orthorhombic FeRu5Al6 [Immm] by DFT-r2SCAN (remark: metallic, and in good metals electrons carry most of the heat) => bulk modulus divided by modulus of rigidity 1.69, longitudinal speed of sound 6.92 km s⁻¹, S-wave velocity V_S 3.98 km s⁻¹, average sound velocity 4.42 km s⁻¹, Debye temperature θ_D 555 K, κ_L,min 1.5 W/(m·K)
tetragonal AuSn5P4 [I4/mmm] by DFT-r2SCAN (remark: metallic, and in good metals electrons carry most of the heat) => bulk modulus divided by modulus of rigidity 2.10, longitudinal speed of sound 4.30 km s⁻¹, S-wave velocity V_S 2.32 km s⁻¹, average sound velocity 2.59 km s⁻¹, Debye temperature θ_D 276 K, κ_L,min 0.64 W/(m·K)
monoclinic SrAg2MgF6 [P21/c] by DFT-r2SCAN => bulk modulus divided by modulus of rigidity 3.44, longitudinal speed of sound 4.49 km s⁻¹, S-wave velocity V_S 2.06 km s⁻¹, average sound velocity 2.32 km s⁻¹, Debye temperature θ_D 284 K, κ_L,min 0.81 W/(m·K)
Cs(NH3)OH [P21/c] by r²SCAN+rVV10 => bulk modulus divided by modulus of rigidity 1.97, longitudinal speed of sound 3.43 km s⁻¹, S-wave velocity V_S 1.89 km s⁻¹, average sound velocity 2.10 km s⁻¹, Debye temperature θ_D 279 K, κ_L,min 0.80 W/(m·K)
triclinic ZrS2I2 [P-1] by r²SCAN+rVV10 => bulk modulus divided by modulus of rigidity 1.79, longitudinal speed of sound 2.70 km s⁻¹, S-wave velocity V_S 1.53 km s⁻¹, average sound velocity 1.70 km s⁻¹, Debye temperature θ_D 161 K, κ_L,min 0.33 W/(m·K)
tetragonal Zr2RhAu3 [P4mm] by DFT-r2SCAN (remark: metallic, and in good metals electrons carry most of the heat) => bulk modulus divided by modulus of rigidity 4.75, longitudinal speed of sound 4.02 km s⁻¹, S-wave velocity V_S 1.63 km s⁻¹, average sound velocity 1.85 km s⁻¹, Debye temperature θ_D 209 K, κ_L,min 0.59 W/(m·K)
triclinic CaH4P2O8 [P-1] by DFT-r2SCAN => bulk modulus divided by modulus of rigidity 1.57, longitudinal speed of sound 4.42 km s⁻¹, S-wave velocity V_S 2.59 km s⁻¹, average sound velocity 2.88 km s⁻¹, Debye temperature θ_D 387 K, κ_L,min 1.1 W/(m·K)
α-FeSO4 [Cmcm] by r²SCAN+U => bulk modulus divided by modulus of rigidity 1.78, longitudinal speed of sound 5.94 km s⁻¹, S-wave velocity V_S 3.37 km s⁻¹, average sound velocity 3.75 km s⁻¹, Debye temperature θ_D 492 K, κ_L,min 1.4 W/(m·K)
ErIrGe [Pnma] by DFT-r2SCAN (remark: metallic, and in good metals electrons carry most of the heat) => bulk modulus divided by modulus of rigidity 2.06, longitudinal speed of sound 4.36 km s⁻¹, S-wave velocity V_S 2.37 km s⁻¹, average sound velocity 2.64 km s⁻¹, Debye temperature θ_D 299 K, κ_L,min 0.73 W/(m·K)
monoclinic Cs4(HSeO4)2(H3AsO4)(SeO4) [P21] by DFT-r2SCAN => bulk modulus divided by modulus of rigidity 2.61, longitudinal speed of sound 2.74 km s⁻¹, S-wave velocity V_S 1.38 km s⁻¹, average sound velocity 1.55 km s⁻¹, Debye temperature θ_D 179 K, κ_L,min 0.46 W/(m·K)
tetragonal Ag6AlSb [P4/mmm] by DFT-r2SCAN (remark: metallic, and in good metals electrons carry most of the heat) => bulk modulus divided by modulus of rigidity 3.58, longitudinal speed of sound 3.79 km s⁻¹, S-wave velocity V_S 1.71 km s⁻¹, average sound velocity 1.93 km s⁻¹, Debye temperature θ_D 219 K, κ_L,min 0.58 W/(m·K)
tetragonal LaScMgSn2 [I-4m2] by DFT-r2SCAN (remark: metallic, and in good metals electrons carry most of the heat) => bulk modulus divided by modulus of rigidity 1.78, longitudinal speed of sound 4.39 km s⁻¹, S-wave velocity V_S 2.49 km s⁻¹, average sound velocity 2.77 km s⁻¹, Debye temperature θ_D 274 K, κ_L,min 0.58 W/(m·K)
Ta3Mo2Au [P4/mmm] by DFT-r2SCAN (remark: metallic, and in good metals electrons carry most of the heat) => bulk modulus divided by modulus of rigidity 3.56, longitudinal speed of sound 4.51 km s⁻¹, S-wave velocity V_S 2.04 km s⁻¹, average sound velocity 2.30 km s⁻¹, Debye temperature θ_D 266 K, κ_L,min 0.72 W/(m·K)
tetragonal ordered CsBr0.2Cl0.8 [I4/m] by r²SCAN+rVV10 => bulk modulus divided by modulus of rigidity 2.56, longitudinal speed of sound 2.62 km s⁻¹, S-wave velocity V_S 1.33 km s⁻¹, average sound velocity 1.49 km s⁻¹, Debye temperature θ_D 127 K, κ_L,min 0.24 W/(m·K)
cubic ZrTiMnIr [F-43m] by DFT-r2SCAN (remark: metallic, and in good metals electrons carry most of the heat) => bulk modulus divided by modulus of rigidity 2.24, longitudinal speed of sound 5.58 km s⁻¹, S-wave velocity V_S 2.95 km s⁻¹, average sound velocity 3.30 km s⁻¹, Debye temperature θ_D 394 K, κ_L,min 1.0 W/(m·K)
MoZn5 [Cmmm] by DFT-r2SCAN (remark: metallic, and in good metals electrons carry most of the heat) => bulk modulus divided by modulus of rigidity 1.93, longitudinal speed of sound 5.13 km s⁻¹, S-wave velocity V_S 2.84 km s⁻¹, average sound velocity 3.17 km s⁻¹, Debye temperature θ_D 391 K, κ_L,min 1.0 W/(m·K)
La2NiAuZn [P21/m] by DFT-r2SCAN (remark: metallic, and in good metals electrons carry most of the heat) => bulk modulus divided by modulus of rigidity 5.46, longitudinal speed of sound 3.07 km s⁻¹, S-wave velocity V_S 1.18 km s⁻¹, average sound velocity 1.34 km s⁻¹, Debye temperature θ_D 140 K, κ_L,min 0.37 W/(m·K)
Y4MgMn3O12 [P-1] by r²SCAN+U => bulk modulus divided by modulus of rigidity 2.10, longitudinal speed of sound 7.27 km s⁻¹, S-wave velocity V_S 3.92 km s⁻¹, average sound velocity 4.37 km s⁻¹, Debye temperature θ_D 584 K, κ_L,min 1.7 W/(m·K)
tetragonal Cu2AuGeS4 [I-42m] by DFT-r2SCAN (remark: metallic, and in good metals electrons carry most of the heat) => bulk modulus divided by modulus of rigidity 3.25, longitudinal speed of sound 4.54 km s⁻¹, S-wave velocity V_S 2.12 km s⁻¹, average sound velocity 2.39 km s⁻¹, Debye temperature θ_D 266 K, κ_L,min 0.68 W/(m·K)
Y6Ru5Ag [Immm] by DFT-r2SCAN (remark: metallic, and in good metals electrons carry most of the heat) => bulk modulus divided by modulus of rigidity 2.41, longitudinal speed of sound 4.65 km s⁻¹, S-wave velocity V_S 2.40 km s⁻¹, average sound velocity 2.69 km s⁻¹, Debye temperature θ_D 294 K, κ_L,min 0.71 W/(m·K)
tetragonal LaZnAl6 [P4/mmm] by DFT-r2SCAN (remark: metallic, and in good metals electrons carry most of the heat) => bulk modulus divided by modulus of rigidity 1.73, longitudinal speed of sound 5.84 km s⁻¹, S-wave velocity V_S 3.34 km s⁻¹, average sound velocity 3.71 km s⁻¹, Debye temperature θ_D 406 K, κ_L,min 0.94 W/(m·K)
rhombohedral Ta3Sb(PO4)6 [R3] by DFT-r2SCAN => bulk modulus divided by modulus of rigidity 1.78, longitudinal speed of sound 4.84 km s⁻¹, S-wave velocity V_S 2.74 km s⁻¹, average sound velocity 3.05 km s⁻¹, Debye temperature θ_D 373 K, κ_L,min 0.97 W/(m·K)
orthorhombic Sr2Cu3P4 [Ibam] by DFT-r2SCAN (remark: metallic, and in good metals electrons carry most of the heat) => bulk modulus divided by modulus of rigidity 1.66, longitudinal speed of sound 5.39 km s⁻¹, S-wave velocity V_S 3.11 km s⁻¹, average sound velocity 3.46 km s⁻¹, Debye temperature θ_D 391 K, κ_L,min 0.93 W/(m·K)
monoclinic CdZn2Te3 [Cc] by r²SCAN+rVV10 => bulk modulus divided by modulus of rigidity 2.39, longitudinal speed of sound 3.63 km s⁻¹, S-wave velocity V_S 1.88 km s⁻¹, average sound velocity 2.11 km s⁻¹, Debye temperature θ_D 202 K, κ_L,min 0.43 W/(m·K)
tetragonal Ba5Pd2Sn [I4/mcm] by DFT-r2SCAN (remark: metallic, and in good metals electrons carry most of the heat) => bulk modulus divided by modulus of rigidity 2.44, longitudinal speed of sound 2.63 km s⁻¹, S-wave velocity V_S 1.35 km s⁻¹, average sound velocity 1.52 km s⁻¹, Debye temperature θ_D 134 K, κ_L,min 0.26 W/(m·K)
tetragonal YAu8Zn4 [I4/mmm] by DFT-r2SCAN (remark: metallic, and in good metals electrons carry most of the heat) => bulk modulus divided by modulus of rigidity 5.20, longitudinal speed of sound 3.19 km s⁻¹, S-wave velocity V_S 1.25 km s⁻¹, average sound velocity 1.41 km s⁻¹, Debye temperature θ_D 163 K, κ_L,min 0.47 W/(m·K)
rhombohedral ordered Ta0.5Nb0.5C [R3m] by DFT-r2SCAN (remark: metallic, and in good metals electrons carry most of the heat) => bulk modulus divided by modulus of rigidity 1.47, longitudinal speed of sound 7.43 km s⁻¹, S-wave velocity V_S 4.44 km s⁻¹, average sound velocity 4.91 km s⁻¹, Debye temperature θ_D 650 K, κ_L,min 1.8 W/(m·K)
orthorhombic YNiIr2B2 [Cmmm] by DFT-r2SCAN (remark: metallic, and in good metals electrons carry most of the heat) => bulk modulus divided by modulus of rigidity 1.75, longitudinal speed of sound 5.86 km s⁻¹, S-wave velocity V_S 3.34 km s⁻¹, average sound velocity 3.71 km s⁻¹, Debye temperature θ_D 475 K, κ_L,min 1.3 W/(m·K)
ScPd6In5 [Cmmm] by DFT-r2SCAN (remark: metallic, and in good metals electrons carry most of the heat) => bulk modulus divided by modulus of rigidity 3.55, longitudinal speed of sound 4.28 km s⁻¹, S-wave velocity V_S 1.94 km s⁻¹, average sound velocity 2.18 km s⁻¹, Debye temperature θ_D 251 K, κ_L,min 0.67 W/(m·K)
Y4Ni3Ir [Pmm2] by DFT-r2SCAN (remark: metallic, and in good metals electrons carry most of the heat) => bulk modulus divided by modulus of rigidity 3.15, longitudinal speed of sound 4.13 km s⁻¹, S-wave velocity V_S 1.95 km s⁻¹, average sound velocity 2.20 km s⁻¹, Debye temperature θ_D 239 K, κ_L,min 0.60 W/(m·K)
tetragonal Ba2Zn3Sb2O2 [I4/mmm] by DFT-r2SCAN => bulk modulus divided by modulus of rigidity 2.04, longitudinal speed of sound 3.92 km s⁻¹, S-wave velocity V_S 2.13 km s⁻¹, average sound velocity 2.38 km s⁻¹, Debye temperature θ_D 255 K, κ_L,min 0.59 W/(m·K)
monoclinic La4NiAu [P21/m] by DFT-r2SCAN (remark: metallic, and in good metals electrons carry most of the heat) => bulk modulus divided by modulus of rigidity 2.32, longitudinal speed of sound 2.77 km s⁻¹, S-wave velocity V_S 1.45 km s⁻¹, average sound velocity 1.62 km s⁻¹, Debye temperature θ_D 155 K, κ_L,min 0.33 W/(m·K)